Simulation summary

When SiH3(NMe2) adsorbed on α-cristobalite SiO2(101) with 4.9 OCH3 per nm² (coverage 0.61 per nm², intact) is calculated with r2SCAN+rVV10 (remark: at best metastable, as a reacted form is lower in r2SCAN+rVV10), the Bader net charge on the adsorbed molecule or its fragments is 0.02 e and the adsorption-induced vacuum level shift is 0.09 eV.